DFT results

MgP2O6 in P-31m; RPA@r2SCAN; energy of formation: -2.41 eV per atom
Sn2CdZn3O6 in P4mm, No. 99; MACE-MPA-0 (machine-learned potential) (remark: doubtful: it includes the strain energy of another functional's geometry); energy of formation: -1.14 eV per atom
NbMoSe4 in R3m, at 8 GPa; r2SCAN+rVV10; density of states within about 0.4 eV of the Fermi level: 0.349 states/eV per atom
ZnBa3O4 in Amm2, No. 38; rSCAN; mean electron mass: 0.43 electron masses
NaTaO3 in Fd-3m; DFT-r2SCAN; computed smallest direct gap: 3.596 eV [expt.: NaTaO3 (perovskite, Pnma): band gap 4.0 eV (powder, solid-state synthesis at 850 °C)]
Ni2UGe2 in I4/mmm, No. 139; DFT-r2SCAN (remark: not the ground state); computed band gap: 0.00 eV [expt.: band gap 0 eV (ThCr2Si2 type, a metal, no gap)]
Cu2PtY3Mg3 in P-62m, No. 189; SevenNet-l3i5 (machine-learned potential); shear modulus (Hill average): 17.09 GPa; Young's modulus (Hill average): 47.26 GPa; elastic constant C11: 89.00 GPa; elastic constant C12: 51.13 GPa; elastic constant C13: 63.10 GPa; elastic constant C33: 72.19 GPa
Sr2AlNbO6 in Fm-3m, +0.75% biaxial strain in the (111) plane; HISS; computed band gap: 5.36 eV